| Crystal | Symmetry | System | Theory | Result |
|---|---|---|---|---|
| CuNiO2 | C2/m | -0.5% biaxial strain in the (001) plane | DFT (PBEsol) | N(E) within ~0.2 eV of E$_{F}$ 0.318 states/eV per atom; mean Fermi speed 2.479 10⁵ m/s; spin polarisation of the electronic states near the Fermi level 82.72 %; largest local spin magnetic moment μ$_{spin}$ 1.087 μ_B; energy difference ΔE with respect to the unstrained lattice 0.339 meV per atom; average in-plane stress (σ$_{xx}$ + σ$_{yy}$)/2 (tensile > 0) -1.143 GPa |
| HgPdZr$_{4}$ | #123 | - | WC | N(E) within ~0.2 eV of E$_{F}$ 0.828 states/eV per atom |